Simulation summary

Compound & Symmetry & Theory & E_form [eV/atom] \\
\hline
Y6Pd16Al7 & Fm-3m & r²SCAN & -0.95 \\
C12H17NOZn & P-1, triclinic & r2SCAN+rVV10 & -0.12 \\
Ba6PdSe5 & C2/m, monoclinic & r2SCAN+rVV10 & -2.05 \\
C6H6Au2N4Sn & C2/c, monoclinic & r2SCAN+rVV10 & 0.15 \\
ZrFe6Ga6 & Immm & r²SCAN & -0.27 \\
Tl3Cu2ZnF9 & P-3m1, trigonal & r²SCAN & -2.02 \\
Ca3Pd7In2 & R-3m & r²SCAN & -0.67 \\
Th2N3H & P3m1, trigonal & r²SCAN & -1.50 \\
CsAuSnS3 & C2/m, monoclinic & r2SCAN+rVV10 & -0.74 \\
Ba2Ir4GaGe4 & Cmcm, orthorhombic & r²SCAN & -0.66 \\
BaCuGa6 & P4/mmm, tetragonal & r²SCAN & -0.35 \\
Co2Mn3Ti(PO4)6 & P1, triclinic & r2SCAN+U & -2.32 \\
SrAg6Sb2 & P4/mmm, tetragonal & r²SCAN & -0.24 \\
EuMn7O12 & Im-3, cubic & r2SCAN+U & -2.19 \\
Pd5CuAl6 & Cmmm, orthorhombic & r²SCAN & -0.79 \\
CsNiCuH6 & P312, trigonal & r²SCAN & -0.10 \\